Task: estimate the r²SCAN result for LiZn2InSe4 in I-42m.
Answer: energy of formation -0.9 eV per atom

Task: estimate the GGA-PBEsol result for MnCo₇ in No. 123.
Answer: energy of formation 0.1 eV per atom

Q: What does SevenNet-l3i5 (machine-learned potential) give for Ti₂Ni₂GeSi in No. 160?
A: The energy of formation is -0.7 eV per atom.

Q: What does r²SCAN give for Cd₄Se₃Te in No. 166?
A: The energy of formation is -0.6 eV per atom.

Task: estimate the PET-MAD-S 1.6 (machine-learned potential) result for CsLiHfBr4Cl2 in C2.
Answer: energy of formation -2.0 eV per atom

Task: estimate the r²SCAN result for Ca₂RuN₂ in No. 139.
Answer: energy of formation -0.7 eV per atom

Q: What does GAM give for TiMnCoGe in No. 216?
A: The energy of formation is -0.4 eV per atom.

Task: estimate the MACE-MPA-0 (machine-learned potential) result for ScIr₃B₂ in No. 191.
Answer: energy of formation -0.7 eV per atom

Task: estimate the r²SCAN result for Mg₂ScPd₃ in No. 123.
Answer: energy of formation -0.8 eV per atom

Q: What does LDA give for In₄PAs₂Sb in No. 111?
A: The energy of formation is -0.2 eV per atom.

Q: What does GGA-PBEsol give for Ga₃AlPAs₃ in No. 38?
A: The energy of formation is -0.4 eV per atom.

Q: What does LDA give for YZrPd₂Sb₂ in No. 164?
A: The energy of formation is -0.9 eV per atom.

Q: What does LDA give for Co3PtSi8 in Pm-3m?
A: The energy of formation is -0.6 eV per atom.

Q: What does r²SCAN give for In2AsAlSb4 in Pm?
A: The energy of formation is -0.1 eV per atom.

Q: What does rVV10 give for BiAlSb2S6 in R3m?
A: The energy of formation is -0.5 eV per atom.

Q: What does PET-OMat-S+D3(BJ) (machine-learned potential) give for KLiRbIrH₆ in No. 216?
A: The energy of formation is -0.3 eV per atom.

Q: What does RPA@r²SCAN give for TaNi₂Si₂ in No. 139?
A: The energy of formation is -0.4 eV per atom.

Task: estimate the HSE result for Hf₃Cu in No. 123.
Answer: energy of formation 0.0 eV per atom

Q: What does GGA-PBEsol give for Y₂Pt₃RhAl₂ in No. 156?
A: The energy of formation is -1.1 eV per atom.

Q: What does SG4 give for LaInSb2Te6 in Imm2?
A: The energy of formation is -0.3 eV per atom.

Task: estimate the MACE-MPA-0 (machine-learned potential) result for In₅P₄Sb in No. 8.
Answer: energy of formation -0.2 eV per atom

Task: estimate the rev-vdW-DF2 result for SnGe₂N₄ in No. 74 (remark: doubtful: it includes the strain energy of another functional's geometry).
Answer: energy of formation 0.2 eV per atom

Q: What does WC give for Nb₆SbAl in No. 200 (remark: doubtful: it includes the strain energy of another functional's geometry)?
A: The energy of formation is -0.2 eV per atom.

Task: estimate the PET-OMat-S (machine-learned potential) result for MgBeHg₂S₄ in No. 121.
Answer: energy of formation -0.6 eV per atom